## WRh2Cu(100) surface [No. 139], 5.8-Å-thick slab
r2SCAN results
near-Fermi-level density of states (DOS, window half-width ≈ 0.2 eV): 1.028 states/eV per atom